{"formula": "A-type La2O3", "case": "cobalt on the lanthanum site, charge +3, spin 5/2, about Cs symmetry, nucleus: La with 7 O at 2.34 to 2.72 Å, 3.99 Å from the atom with the most spin, mean of 2 alike", "xc": "PBEsol on HSE06 geometries", "remark": "hardly checked against measurements for such a metal; a lower, rearranged state exists; not a gapped ground state in this method; the isotropic part lacks core polarization", "A_iso(¹³⁹La) [MHz]": 3.71, "lanthanum-139 axial hyperfine parameter b (with A∥ = a + 2b) [MHz]": 1.43}
{"formula": "ZnEt2 adsorbed on bare rutile GeO2(110)", "case": "coverage 0.93 per nm², intact", "xc": "HSE06-D3//r2SCAN+rVV10", "remark": "not checked against measurements; depends on the slab's thickness; at best metastable, as a reacted form is lower in r2SCAN+rVV10", "adsorption energy E_ads (negative = exothermic) [eV]": -1.13}
{"formula": "otherwise clean GaP(001)-2×4 with mixed dimers", "case": "reaction C2H5* + H* → C2H6(g) (recombinative desorption) at the two atoms of one dimer (Ga-C2H5 and P-H), A_cell = 2.36 nm²", "xc": "r2SCAN+rVV10", "remark": "the surface rearranged as it relaxed", "ZPVE correction to the barrier [eV]": -0.08, "change in zero-point energy on reaction to the separated products [eV]": 0.06}
{"formula": "the aqueous cleavage of the Al-O bond of Al(OH)2(H2O)-OAl(OH)2(H2O) (a cluster model of Al2O3) by H2O2 (keeping its O-O bond)", "case": "3 further explicit waters, etchant at 1 mol/L, a path on which the metal first binds the new group", "xc": "LC-ωPBE-D3(BJ)/SMD//B3LYP-D4", "remark": "this method missed its lab check; the change with temperature is unreliable; the metal has fewer neighbors than in many solids, so may react far more easily than its film; the metal may hold too few waters; ωB97M-V's barriers on metals are below measured ones; forms with a further bridge, which can be much lower, were left out", "decadic logarithm of the Eyring–Polanyi rate per bond in s⁻¹ at 80 °C with etchant at 1 mol dm⁻³": 5.1}